We ran r2SCANh on BKMgO3 (P2_13) and found that its net moment is 0.00 μB per atom.